Computed values

Task: estimate the PET-OMat-S (machine-learned potential) result for the (0001) facet of RuIr<sub>2</sub> (P-3m1) (6.7 Å film).
Answer: surface energy 2.01 J/m²

Q: What does DFT-PBEsol give for a neutral Ba vacancy in cubic perovskite barium zirconate (40-atom cell, from the pure elements)?
A: The E<sub>form</sub> is 8.69 eV.

Task: estimate the DFT (LDA) result for an Al substitutional on Sn (site 5 of 6) in Sn<sub>6</sub>Ge<sub>3</sub>Si<sub>5</sub> (P1) (1 in 12) (remark: doubtful: it includes the strain energy of another functional's geometry).
Answer: substitution energy 0.07 eV

Task: estimate the DFT-PBE result for a neutral Si vacancy (next to 3 Hf, 9 Si, 1 Ti and 1 W) in Hf2TiWSi8 (C222) (24-atom cell).
Answer: average outward movement of the atoms coordinating the defect site -0.031 Å and max. displacement of host atoms 0.132 Å

Q: What does DFT-PBE give for LaGeSn (I-4m2)?
A: The V/N is 27.8 A^3/atom.

Q: What does DFT-PBE give for a neutral O vacancy (site 2 of 2) in tungsten trioxide (P4/mmm) (under -1% of biaxial strain in the (001) plane, 32-atom cell, W-rich) (remark: doubtful: it includes the strain energy of another functional's geometry)?
A: The E<sub>form</sub> is -0.30 eV.

Task: estimate the HSE06@PBE result for a 2D sheet of boron nitride (P-6m2) (3 layers).
Answer: EA 0.86 eV
As measured, BN (cubic, F-43m) has an electron affinity of -0.3 eV.

Q: What does SevenNet-0 (machine-learned potential) give for a Rb substitutional on K in potassium magnesium hydride (Pm-3m) (1 in 8)?
A: The substitution energy is 0.19 eV.